First-principles data

crystal & space group & theory & result \\
\hline
Ti8VGa2 & Immm, No. 71 & r2SCAN & electrons per atom (filled shells, Ti 3d) 2.9; band centre from the Fermi level (filled shells, Ti 3d) -1.28 eV; electrons per atom (filled shells, V 3d) 4.0; band centre from the Fermi level (filled shells, V 3d) -1.55 eV; electrons per atom (filled shells, Ga 4s) 1.2; band centre from the Fermi level (filled shells, Ga 4s) -6.80 eV \\
La4Rh2Ag5 & P2/m & r2SCAN & electrons per atom (filled shells, La 5d) 2.2; band centre from the Fermi level (filled shells, La 5d) -2.20 eV; electrons per atom (filled shells, La 4f) 0.2; band centre from the Fermi level (filled shells, La 4f) -2.15 eV; electrons per atom (filled shells, Rh 4d) 8.4; band centre from the Fermi level (filled shells, Rh 4d) -2.43 eV \\
La4ZnIn & C2/m, No. 12 & r2SCAN & electrons per atom (filled shells, In 5s) 1.2; band centre from the Fermi level (filled shells, In 5s) -5.40 eV; electrons per atom (filled shells, In 5p) 2.0; band centre from the Fermi level (filled shells, In 5p) -1.46 eV \\
WMnAl2 & P4mm, No. 99 & r2SCAN & electrons per atom (filled shells, W 5d) 5.1; band centre from the Fermi level (filled shells, W 5d) -2.87 eV; electrons per atom (filled shells, Mn 3d) 6.0; band centre from the Fermi level (filled shells, Mn 3d) -2.03 eV; electrons per atom (filled shells, Al 3p) 2.2; band centre from the Fermi level (filled shells, Al 3p) -4.26 eV \\
BaRhIrCu & R3m, No. 160 & r2SCAN & electrons per atom (filled shells, Ba 5p) 6.0; band centre from the Fermi level (filled shells, Ba 5p) -13.61 eV; electrons per atom (filled shells, Rh 4d) 8.4; band centre from the Fermi level (filled shells, Rh 4d) -2.80 eV; electrons per atom (filled shells, Ir 5d) 8.1; band centre from the Fermi level (filled shells, Ir 5d) -2.67 eV \\
Mg3Ag2Ga & P4/mmm & r2SCAN & electrons per atom (filled shells, Ag 4d) 9.9; band centre from the Fermi level (filled shells, Ag 4d) -5.43 eV; electrons per atom (filled shells, Ga 4s) 1.6; band centre from the Fermi level (filled shells, Ga 4s) -6.14 eV; electrons per atom (filled shells, Ga 4p) 3.1; band centre from the Fermi level (filled shells, Ga 4p) -2.96 eV \\
BaHgNpBr6 & P312, No. 149 & r2SCAN+rVV10 & electrons per atom (filled shells, Ba 5p) 6.0; band centre from the valence band top (filled shells, Ba 5p) -12.87 eV; electrons per atom (filled shells, Hg 5d) 10; band centre from the valence band top (filled shells, Hg 5d) -4.42 eV; electrons per atom (filled shells, Np 6d) 2.2; electrons per atom (filled shells, Np 5f) 3.9 \\
In6Ga3Sn & R32, No. 155 & r2SCAN & electrons per atom (filled shells, In 5s) 1.3; band centre from the Fermi level (filled shells, In 5s) -4.71 eV; electrons per atom (filled shells, In 5p) 1.6; band centre from the Fermi level (filled shells, In 5p) -3.79 eV; electrons per atom (filled shells, Ga 4s) 1.2; band centre from the Fermi level (filled shells, Ga 4s) -5.79 eV \\
C13H11BrF3NO4 & P-1, No. 2 & r2SCAN+rVV10 & electrons per atom (filled shells, N 2p) 3.7; band centre from the valence band top (filled shells, N 2p) -3.50 eV; electrons per atom (filled shells, Br 4p) 5.0; band centre from the valence band top (filled shells, Br 4p) -1.82 eV; electrons per atom (filled shells, F 2p) 5.2; band centre from the valence band top (filled shells, F 2p) -5.82 eV \\
CrBr2 & C2/m & r2SCAN+U+rVV10 & electrons per atom (filled shells, Cr 3d) 4.7; band centre from the valence band top (filled shells, Cr 3d) -1.81 eV; electrons per atom (filled shells, Br 4p) 5.4; band centre from the valence band top (filled shells, Br 4p) -3.32 eV \\
FrAsTeO6 & P312 & r2SCAN & electrons per atom (filled shells, As 4s) 0.7; band centre from the valence band top (filled shells, As 4s) -9.10 eV; electrons per atom (filled shells, As 4p) 1.2; band centre from the valence band top (filled shells, As 4p) -4.83 eV; electrons per atom (filled shells, Te 5s) 0.8; band centre from the valence band top (filled shells, Te 5s) -9.29 eV \\
Rb2CaBe2Se4 & C2/m, No. 12 & r2SCAN+rVV10 & electrons per atom (filled shells, Rb 4p) 6.0; band centre from the valence band top (filled shells, Rb 4p) -11.02 eV; electrons per atom (filled shells, Se 4p) 4.9; band centre from the valence band top (filled shells, Se 4p) -2.05 eV \\
Li6CrO5Br & I-4m2 & r2SCAN+U & electrons per atom (filled shells, Cr 3d) 4.0; band centre from the valence band top (filled shells, Cr 3d) -5.07 eV; electrons per atom (filled shells, Br 4p) 5.6; band centre from the valence band top (filled shells, Br 4p) -2.76 eV; electrons per atom (filled shells, O 2p) 5.1; band centre from the valence band top (filled shells, O 2p) -3.59 eV \\
MnPd14In & P4/mmm, No. 123 & r2SCAN & electrons per atom (filled shells, Mn 3d) 5.4; band centre from the Fermi level (filled shells, Mn 3d) -2.95 eV; electrons per atom (filled shells, Pd 4d) 9.3; band centre from the Fermi level (filled shells, Pd 4d) -2.51 eV; electrons per atom (filled shells, In 5s) 1.1; band centre from the Fermi level (filled shells, In 5s) -6.52 eV \\
Zr2AgIn2 & C2/m, No. 12 & r2SCAN & electrons per atom (filled shells, In 5p) 2.3; band centre from the Fermi level (filled shells, In 5p) -3.04 eV \\
La2Bi2O7 & P21, No. 4 & r2SCAN & electrons per atom (filled shells, Bi 6p) 1.2; band centre from the valence band top (filled shells, Bi 6p) -4.35 eV; electrons per atom (filled shells, O 2p) 4.9; band centre from the valence band top (filled shells, O 2p) -2.73 eV \\